{"compound": "La4Ti2TcO12", "space_group": "R-3", "method": "r2SCAN+U", "largest site-resolved magnetic moment [μB]": 1.63, "Js [T]": 0.00, "lowest energy among non-FM spin configurations, referenced to FM [meV per magnetic atom]": -13}